compound, space group, case, method, remark, result
"Y-substituted cubic SrTiO3 (Pm-3m) ([Y] = 2.1×10²¹ cm⁻³, 12.5% of Sr sites)", -, "without spin-orbit coupling, periodic arrangement of neutral dopant atoms, undoped bulk r2SCAN cell dimensions", DFT (r2SCAN), not checked against measurements; forms that distort the whole host were lower, εF − εc for the undoped host with a jellium background at matched electron concentration 0.227 eV
Ge(111) surface with H termination, -, "reaction H* + H* → H2(g) (recombinative desorption) at two neighbouring top atoms (Ge-H and Sn-H), A = 1.25 nm² per surface cell", rev-vdW-DF2//r2SCAN+rVV10, not checked against measurements, "energy change of reaction, final state = separated products 0.74 eV; reaction energy with products still adsorbed 0.69 eV; desorption energy E_des (gaseous product) 0.06 eV"
P-4m2 Si3Ge with 7.5×10²⁰ V atoms/cm³ occupying 6.25% of the Ge positions, -, "ordered-alloy model without spin-orbit coupling, periodic arrangement of neutral dopant atoms, undoped bulk r2SCAN cell dimensions", TASK on r2SCAN geometries, not checked against measurements; the valence band edge is ill-defined, "shift due to doping of the lowest-energy majority-spin level arising from the splitting of the valence band maximum (VBM) -0.259 eV; spectral weight, lowest split VBM level (majority spin) 77 %; ΔE_VBM (doped − undoped, 2nd-lowest sublevel, maj. spin) 1.242 eV; spectral weight of the 2nd-lowest sublevel of the split VB edge for majority spin 17 %"
gas-phase proton-transfer reaction Ta(OH)3Br2 + H2O → Ta(OH)4Br + HBr, -, -, r2SCAN-D4//ωB97X-D3(BJ), the same calculation in ωB97M-V missed its lab check on activation energies, "TS enthalpy at 298 K relative to separated reactants (singlet pathway, step 1 of 2) -18.5 kJ/mol"
Mo(NH2)(CO)4 adsorbed on Mo/N-terminated β-Mo2N(001), -, -, rev-vdW-DF2, a ligand is bound by another atom than usual, net Bader charge of the adsorbate -1.83 e; work function change upon adsorption at one adsorbate per 1.62 nm² 0.38 eV
amorphous SiO2 with 4.1 F per nm², -, "C atom (bonded to 2 H, N and C; C-N 1.51 Å, C-C 1.52 Å) of intact adsorbed Hf(NEt2)4, coverage 0.69 per nm²", r2SCAN ΔSCF on r2SCAN+rVV10 geometries, "not checked against measurements; one small patch, and a learned potential made the glass; the surface is metastable, as it has a lower form", "core-level C 1s binding-energy shift (relative to C bonded to 2 H, N and C in gaseous Hf(NEt2)4, a mean over 8 such atoms) 1.07 eV; initial-state part of the C 1s shift (relative to C bonded to 2 H, N and C in gaseous Hf(NEt2)4, a mean over 8 such atoms) 1.71 eV; final-state (screening) part of the C 1s shift (relative to C bonded to 2 H, N and C in gaseous Hf(NEt2)4, a mean over 8 such atoms) -0.64 eV"
orthorhombic Pt3Ge2, Cmcm, -, hybrid DFT (HSE06), not checked against measurements; the lattice has imaginary phonons at 295 K in one or more functionals, Fermi surface area (both spin channels included) 23.6 Å⁻²; mean Fermi velocity vF 8.89 ×10⁵ m/s; DOS at EF 0.292 states/(eV atom)
amorphous In-Zn-O with In:Zn = 1:5, -, "O atom (bonded to 4 Zn; 3.49 Å from the defect) at an O vacancy (charge 0; the missing O was bonded to 1 In and 3 Zn; nearest metals Zn at 1.5 Å, Zn at 2.0 Å, Zn at 2.4 Å, In at 2.5 Å and Zn at 3.1 Å)", DFT (r2SCAN), not checked against measurements; a learned potential made the glass; with the core hole its sign may differ, "initial-state O 1s core-level shift (CLS) from the mean O binding energy in the defect-free film -0.56 eV; ΔEB(O 1s, initial state) with respect to the same site in the defect-free cell 0.07 eV"
the reaction HCOOH* → HCOO* + H* on Ir(211) precovered with 1.6 (Cp) per nm², -, 1.82 nm² cell, rev-vdW-DF2, this method missed its lab check on clean surfaces' barriers, transition-state energy relative to the adsorbed reactant 0.14 eV; reverse activation barrier from the separately adsorbed products 1.35 eV
RuCl4 adsorbed on Ru/Si-terminated CsCl-type RuSi(110) precovered with 14.4 Si per nm², -, 0.97 nm² cell, rev-vdW-DF2, -, "shortest Ru-Si distance (adsorbate Ru, surface Si) 2.41 Å; shortest Cl-Si distance (adsorbate Cl, surface Si) 2.31 Å; longest ruthenium-chlorine bond length in the adsorbate 2.41 Å"
amorphous SiOCN with 11% H (modelled as Si40O40N18C10H14), -, "reaction Si-C + CH3OH → Si-OCH3 + H-C of one molecule with one Si-C bond, at one 1.84 Å bond picked as typical, with the attacked Si bonded to 1 O and 3 C, and the leaving C to 2 H and 2 Si at angles of 105°, 109° and 114° to the bond", transition-state theory on r2SCAN+rVV10, not checked against measurements; the glass is a bond-switching model; no tunnelling or back reaction, "log₁₀ A (pre-exponential factor A in s⁻¹, with zero-point correction, 25 °C) 12.4; log10(k/s⁻¹) at 400 °C, with the molecule already next to the bond -14.4; base-10 logarithm of the per-bond reaction rate in s⁻¹ under equilibrium with the gas phase (p = 1 bar, T = 400 °C) -16.4; log₁₀ A (pre-exponential factor A in s⁻¹, with zero-point correction, 400 °C) 11.4; log10(k/s⁻¹) at 900 °C, with the molecule already next to the bond -3.7; base-10 logarithm of the per-bond reaction rate in s⁻¹ under equilibrium with the gas phase (p = 1 bar, T = 900 °C) -7.8"
reaction HfCp2(NH)Cl2* → Hf(HCl)Cp2NCl* on Hf/N-terminated HfN(100), -, -, rev-vdW-DF2, this method puts whole depositions too far uphill, ΔrE for separately adsorbed species 2.62 eV
amorphous Ga-Zn oxide (Ga:Zn = 1:5), -, "O atom (neighbours Zn at 1.88 Å (which has 4 O), Zn at 1.95 Å (4 O), Zn at 1.97 Å (4 O), Zn at 2.34 Å (5 O)), defect-free, quenched sample 2, 1 eV broadening, energy scale calibrated to ZnO's measured peak", r2SCAN with a full core hole, such values missed their lab check; a learned potential made the glass, "oxygen K-edge XAS onset (0.25 Mb cross-section threshold) 531.91 eV; E_centroid (O K-edge XAS, 528–548 eV) 538.42 eV; 1st peak energy in O K-XANES (of 3 peaks) 534.6 eV; E_peak (O K-edge XAS, 2nd of 3 peaks) 536.7 eV; O K-edge absorption peak energy (3rd of 3 peaks) 544.5 eV"
amorphous In-Zn oxide (In:Zn = 5:1), -, "O atom (bonded to 3 In and 1 Zn; 2.94 Å from the defect) at an O vacancy (charge 0; the missing O was bonded to 1 In and 2 Zn; nearest metals Zn at 1.6 Å, Zn at 1.6 Å, In at 1.8 Å, In at 3.1 Å and In at 3.6 Å)", DFT (r2SCAN), such values missed their lab check; a learned potential made the glass, NQCC C_Q for ¹⁷O 2.07 MHz; EFG tensor asymmetry 0.53
"surface-fluorinated α-Al2O3(0001), 15.3 F nm⁻²", -, "ligand transfer F* + B(CH3)3 → CH3* + BF(CH3)2, which hands CH3 to a top Al atom (originally bonded to 3 O and 3 F), surface area of 1.37 nm² per cell", RPBE//r2SCAN+rVV10, r2SCAN+rVV10 missed its lab check on barriers; a surface atom is also pulled from its site; the product has a lower form, largest cumulative energy rise from any state to a later one on the reaction and desorption pathway 2.40 eV
wurtzite AlN, P63mc, "Ca on Al's site next to Ti on Al's site, charge -1, spin 1/2, about Cs symmetry, nucleus: Ca with 5 N at 2.18 to 2.93 Å, part of the defect, 3.11 Å from the atom with the most spin", PBEsol on HSE06 geometries, the isotropic part lacks core polarization, a_iso for calcium-43 0.10 MHz; anisotropic ⁴³Ca hyperfine constant b (A∥ = a + 2b) -0.10 MHz
the reaction Rh(acac)(cod)* → Rh(CH3C(O)CHC(CH2)O)(cod)* + H* on Rh(211) precovered with 1.1 acac per nm², -, "1.78 nm² cell, acac: acetylacetonate, cod: 1,5-cyclooctadiene", harmonic transition-state theory on optB88-vdW//rev-vdW-DF2, "the same calculation in rev-vdW-DF2 missed its lab check on clean surfaces' barriers; may be too fast, as any rise to the separated fragments isn't counted", "log10(k1/s⁻¹), forward step, T = 200 °C 8.6; log10(k1/s⁻¹), forward step, T = 300 °C 9.3; log10(k1/s⁻¹), forward step, T = 400 °C 9.8; log10 of the reactive sticking coefficient at 300 °C, neglecting site blocking by the layer 0.0"
amorphous Nb2O5, -, "one triplet O2 molecule, at one cell's bottleneck, in a ring of 6 Nb and 6 O atoms, centred 2.33 Å from the nearest atom of the undisturbed glass, closest contact O to O 2.57 Å", rev-vdW-DF2 on r2SCAN+rVV10 geometries, not checked against measurements; a learned potential made the glass; bonds of the glass change; the search can miss sites where the gas takes an electron or reacts, "permeation barrier (highest point on the lowest-barrier path through the glass, relative to the free gas) 0.56 eV; diffusion energy barrier ΔE_diff (top of the easiest pathway through the glass, with the lowest-energy site as zero) 0.85 eV"
"thermal ALD of Mo on Mo(111) from MoH2Cp2, then H2O", -, "doses: 10 Pa for 2 s then 100 Pa for 10 s, with 5 s purges", a mean-field microkinetic model on RPBE//rev-vdW-DF2 (worse than guessing on published processes), "this model missed its lab check; the precursor already loosens a ligand as it lands; the model has no sink for the precursor's carbon, so any that stays limits growth; saturation is unsure, as dense layers rebuild the surface; no growth of Mo, with solid C favoured; that may be false, as this functional puts deposition too far uphill", net Mo growth per cycle at 100 °C 0.0067 atoms/nm²
SiCl3OC(CH3)(CHC(CH3)(O)) adsorbed on Sc/Si-terminated ScSi(010) (axes c < a < b), -, -, r2SCAN+rVV10//rev-vdW-DF2, "the same calculation in rev-vdW-DF2 missed its lab check on binding energies; a lower, chelated state may have been missed", "ΔG_ads (harmonic approximation, 200 °C, 10 Pa) -2.06 eV; ΔG_ads (harmonic approximation, 300 °C, 10 Pa) -1.76 eV; ΔG_ads (harmonic approximation, 400 °C, 10 Pa) -1.46 eV"
OH2 on Se's site in free-standing monolayer 2H-WSe2, -, -, r2SCAN+rVV10 + SOC, the same atoms are lower as another defect; such values missed their lab check, donor level (0/+) above Ev 0.04 eV; donor ionization energy (0/+) 1.38 eV; ε(+1/0) − E_vac -5.05 eV
amorphous In-Zn-O with In:Zn = 2:1, -, "O atom (bonded to 3 In and 1 Zn; to 2 In and 1 Zn without the defect; 2.60 Å from the defect) at an O vacancy holding one H (charge +1; as H on metal; the missing O was bonded to 3 In and 1 Zn; nearest metals Zn at 2.0 Å, In at 2.1 Å, In at 2.2 Å, In at 2.8 Å and In at 3.5 Å)", LAK on r2SCAN geometries, such values missed their lab check; a learned potential made the glass, NQCC C_Q for ¹⁷O 3.03 MHz
"Be-Ge codoped zincblende AlN with 8.33% and 8.33% of the cations replaced, respectively", -, "fully relaxed Al40Be4Ge4N48 supercell, one special quasi-random structure", DFT (LDA), not checked against measurements, a-axis lattice constant 4.318 Å
"N2/Cu(100), clean surface", -, "intact molecule, surface coverage 0.99 nm^-2", r2SCAN+rVV10, -, "E_def,surf 0.05 eV; adsorbate contribution to the deformation energy 0.01 eV; interaction energy between the distorted adsorbate and distorted surface -0.33 eV; ΔEc,nl on adsorption (nonlocal dispersion term) -0.13 eV; ΔZPVE upon adsorption 0.03 eV; maximum harmonic frequency of the adsorbate 2293 cm⁻¹"